Calculated properties

[GFN1-xTB (tight binding)] ordered Si0.5Ge0.5 in P-3m1, #164, -4.5% uniaxial deformation along [0001], cell otherwise fixed: strain energy = 23.16 meV per atom, uniaxial stress (+ tensile, − compressive) = -7.344 GPa
[PBEsol] Y2GeMoS8 in I-4m2, #119, (001) in-plane biaxial strain of -1%: strain energy = 1.550 meV per atom, avg. in-plane stress (+ = tension) = -1.010 GPa
[PBEsol] monoclinic SrBiO3, (001) in-plane biaxial strain of +4.5%: strain energy = 41.08 meV per atom, avg. in-plane stress (+ = tension) = 9.213 GPa
[rigid-ion Morse (force field)] zinc metastannate in C2/m, #12, +2% uniaxial deformation along [010], cell otherwise fixed: strain energy = 4.362 meV per atom, uniaxial stress (+ tensile, − compressive) = 5.650 GPa
[PBE] α-silicon nitride, +2% biaxial strain in (0001), no Poisson relaxation: strain energy = 13.60 meV per atom, avg. in-plane stress (+ = tension) = 10.07 GPa
[LDA] ZrSiC2 in R3m, #160, +2.25% uniaxial deformation along [0001], cell otherwise fixed: strain energy = 7.504 meV per atom, uniaxial stress (+ tensile, − compressive) = 8.186 GPa
[PBEsol] rhombohedral Sb in R-3m, -1% biaxial strain in the (0001) plane: strain energy = 1.969 meV per atom, avg. in-plane stress (+ = tension) = -0.991 GPa
[EAM (force field)] FeCo5 in P2/m, #10, strained +2.4% in shear between [010] and [001]: strain energy = 0.791 meV per atom, shear component of the stress tensor = 1.107 GPa
[PET-OMAD-S (machine-learned potential)] ordered Mg0.5Zn0.5O in R3m, #160, (0001) in-plane biaxial strain of -1.2%: strain energy = 2.687 meV per atom, avg. in-plane stress (+ = tension) = -3.013 GPa
[PET-OMat-S (machine-learned potential)] GaAl5P2Sb4 in Cm, #8, +4.5% uniaxial deformation along [010], cell otherwise fixed: strain energy = 15.87 meV per atom, uniaxial stress (+ tensile, − compressive) = 4.058 GPa
[MACE-MPA-0 (machine-learned potential)] Lu2TaNbO8 in P2, +2.4% biaxial strain in the (010) plane, other dimensions held: strain energy = 17.25 meV per atom, avg. in-plane stress (+ = tension) = 8.945 GPa
[PET-OMat-S+D3(BJ) (machine-learned potential)] rutile TiO2 in P42/mnm, -3% biaxial strain in the (001) plane: strain energy = 21.80 meV per atom, avg. in-plane stress (+ = tension) = -11.62 GPa